Simulation summary

amorphous InGaZnO4 of low density (4.75 g/cm³), O atom (bonded to 2 In and 1 Ga; 3.44 Å from the defect) at an O vacancy holding two H (charge +2; as one H on metal and a hydroxyl; the missing O was bonded to 2 In and 1 Zn; nearest metals In at 2.0 Å, Zn at 2.5 Å, Zn at 2.8 Å, Zn at 3.7 Å and Ga at 4.0 Å) by r2SCAN (remark: not checked against measurements; a learned potential made the glass; includes a lasting rearrangement of the glass; without the cell's charged background, about 0.2 eV higher per unit of positive charge; with the core hole its sign may differ) → initial-state O 1s binding energy relative to the average for oxygen in the defect-free film 0.91 eV, initial-state oxygen 1s core-electron binding energy minus that of the same atom without the defect 0.46 eV
GaS monolayer, free-standing, with one top-side S point vacancy and one Fe atom by r²SCAN+rVV10 (remark: not checked against measurements; a trap on the path costs more to leave; from below, a trap on the path costs more to leave; leaving the opening costs more) → Eb(top→bottom) through the sheet, referenced to the landing site 1.65 eV, ΔE‡ for upward passage through the sheet, relative to the landing site on the lower face 0.54 eV
aqueous oxidation of the Si-P bond of SiH2(OH)-PH2 (a cluster model of phosphorus-doped silicon) by H2O2, 3 further explicit waters, etchant at 1 mol/L, multistep oxidation by B3LYP-D4/C-PCM (remark: this method missed its lab check; leaves out a competing branch in which the oxidant splits) → Gibbs free energy increase at 25 °C between the two points that define the ωB97M-V barrier 85.0 kJ mol⁻¹
gas-phase oxidative addition Rh(C2H4)2(acac) + SiH4 → RhH(C2H4)2(SiH3)(acac), acac: acetylacetonate by r²SCAN-D4//ωB97X-D3(BJ) (remark: the same calculation in ωB97M-V missed its lab check on transition metals' reaction enthalpies) → enthalpy change of the reaction at 298 K -14.9 kJ mol⁻¹
clean tungsten (110) surface, ordered monolayer of the sulfonic acid C8H18O3S (R-SO3H → RSO3* + ½ H2, R = octyl), 3.54 molecules per nm², 1 per cell by BEEF-vdW on rev-vdW-DF2 geometries (remark: not checked against measurements) → ΔE_rxn per molecule (vs uncoated surface + gas, negative if favourable) -2.56 eV, work function of the bare surface 5.06 eV
decomposition of surface-bound MoO2Br2 to surface-bound MoO2Br and Br on Mo(110) with 6.2 coadsorbed O atoms per nm², 1.12 nm² cell by r²SCAN+rVV10//rev-vdW-DF2 (remark: the same calculation in rev-vdW-DF2 missed its lab check on clean surfaces' barriers; the layer rearranges into a higher form than its reference, and a lower one may exist) → transition-state level on the energy profile, with the gas-phase reactant as zero -4.44 eV, transition-state energy relative to that on the clean surface, both referenced to the gas phase 1.31 eV
gaseous FeCl3⁺, cation of: iron trichloride by ωB97M-V//ωB97X-D3(BJ) (remark: a ground state's spin is unsure; spin-contaminated) → ground-state 2S + 1 value 5
substrate-free alpha-Al2O3 film (R-3c corundum) with (01-12) orientation and 8 layers of cations, indexed on a 4.8 × 4.8 × 13.0 Å cell, with 1 H2O taken up on each face per 24 Å² cell by r²SCAN+rVV10 (remark: not checked against measurements; sensitive to the arrangement of H; the k-mesh can miss a band edge) → Eea relative to the bulk conduction-band edge (mean of both sides) -0.14 eV
all-amorphous Al2O3-on-SiO2 stack, O vacancy (charge 0; 5.9 Å into the amorphous SiO2 from the interface; nearest its centre are Si at 1.4 Å, Si at 1.5 Å and O at 2.4 Å) in a stack by PBEsol on HSE06 geometries (remark: atoms' shifts narrowly missed their lab check; one small model of the interface) → defect-induced Si 2p BE shift in the initial-state approximation (one atom, 1.4 Å from the defect center) -0.12 eV, defect-induced Si 2p BE shift in the initial-state approximation (one atom, 1.5 Å from the defect center) -0.04 eV, mean initial-state O 1s core-electron binding energy shift (ΔCEBE) induced by the defect on 2 atoms lying 2.4 Å from its centre 0.03 eV, mean initial-state O 1s core-electron binding energy shift (ΔCEBE) induced by the defect on 2 atoms lying 2.5 Å from its centre 0.06 eV, defect-induced O 1s BE shift in the initial-state approximation (one atom, 2.8 Å from the defect center) -0.01 eV, defect-induced O 1s BE shift in the initial-state approximation (one atom, 2.9 Å from the defect center) -0.15 eV
α-cristobalite SiO2(101) with 4.9 Q3 silanols (single Si-OH) per nm², reaction O-Ru(C5H5)* + H2 → O-RuH* + CpH (co-reactant's ligand exchange; following O-H* + RuCp2 → O-Ru(C5H5)* + CpH; the grafted Ru is bonded to one O and one OH of the surface), 1.63 nm² cell by transition-state theory on rev-vdW-DF2//r²SCAN+rVV10 (remark: r2SCAN+rVV10 missed its lab check on barriers; a spin crossing wasn't calculated; the products lie above the transition state) → log10(k/s⁻¹) from the adsorbed state at 300 °C -0.3, log10(k/s⁻¹) from the adsorbed state at 400 °C 1.6
near-interfacial V_O in an amorphous SiO2/InGaZnO4 bilayer, both layers amorphous, 3.3 Å into the amorphous InGaZnO4 from interface 1, at a site bonded to 1 Ga + 1 In + 2 Zn by HSE06 (remark: one site in one model) → net spin moment, q = +1 1 μB, shortest distance between neighboring atoms across the vacancy, Ga-Zn, charge state +1 3.02 Å, largest atomic Hirshfeld spin population, on In, charge state +1 0.29 μB
NbAu2 (P6/mmm), r2SCAN structure by r2SCAN (remark: the lattice has imaginary phonons at 295 K in one or more functionals) → Sharvin conductance per unit area through the (0001) plane 0.611 ×10¹⁵ S/m², Sharvin conductance per unit area through the (10-10) plane 0.259 ×10¹⁵ S/m², Sharvin conductance per unit area through the (11-20) plane 0.265 ×10¹⁵ S/m², Sharvin conductance per unit area through the (10-11) plane 0.554 ×10¹⁵ S/m²